decomposition of surface-bound MoF$_{6}$ to surface-bound MoF$_{5}$ and F on Mo(110) with 10.7 coadsorbed O atoms per nm², simulation cell of 1.12 nm² in the surface plane / r2SCAN+rVV10//rev-vdW-DF2 (remark: the same calculation in rev-vdW-DF2 missed its lab check on clean surfaces' barriers; the layer has a lower arrangement that the search missed; the layer rearranges into a higher form than its reference, and a lower one may exist; the clean surface's value is doubtful) / energy of the transition state less that on the clean surface, both relative to the gas: 0.95 eV